Simulation summary

PET-OMat-S (machine-learned potential) predicts that the (010) surface of WMo2C3 in Cm (7.2 Å film) has an E_surf of 3.5 J m⁻².
SevenNet-0 (machine-learned potential) gives the (11-20) surface of ordered In0.5Ga0.5Sb0.5As0.5 in R3m, No. 160 (8.6 Å slab) an E_surf of 0.4 J m⁻².